Simulation summary

* ReGe2 (rhenium germanide) [C2/m]: DFT (LDA) energy of formation -0.05 eV/atom; vs observed: ReGe2 (phase not stated): formation enthalpy -8.37 kJ/mol (vapor-tension measurements)